Calculated properties

1. subsurface F interstitial in RuAl(110) (Al/Ru termination), weakest-bound of 4 F_ads per cell (5.3 nm⁻²) taken to its lowest-energy F_sub site ≤ 2.15 Å deep, the rest remaining F_ads: rev-vdW-DF2 height of F above the clean surface's top atoms -1.48 Å, distance from F to the nearest Al 1.86 Å, distance from F to the nearest Ru 2.13 Å, distance from F to the nearest other F of the layer 5.20 Å, Bader charge of F -0.94 e
2. Ti3SiC2 (P63/mmc), Li migration by the vacancy mechanism, on Si's site, paired with a vacancy of Si: optB86b-vdW on r2SCAN geometries (remark: the same calculation in r2SCAN missed its lab check) activation energy of diffusion at a fixed vacancy concentration 0.90 eV
3. A-type La2O3, point defect F(O), 6-coordinate O site, mean O–La bond length 2.73 Å, spin-only moments 0 μB (charge +1) and 1 μB (charge 0): HISS (remark: the host itself traps this carrier about as well; this method missed its lab check) transition level above valence band (+1/0) 5.68 eV, transition level below conduction band (+1/0) 0.21 eV
4. glassy ZrSiO4, reaction Si-O + NH3 → Si-NH2 + H-O of one molecule with one Si-O bond, after reaction, 1.68 Å bond chosen as representative, attacked SiO_4 site, leaving O bound to 2 Si and 1 Zr at 87° and 123° to the reacting bond: r2SCAN+rVV10 (remark: a learned potential made the glass; other bonds change too) distance from the attacked Si to the leaving O 2.92 Å, distance from the attacked Si to the molecule's N 1.83 Å, distance from the molecule's N to the transferred H 2.93 Å, distance from the leaving O to the transferred H 1.01 Å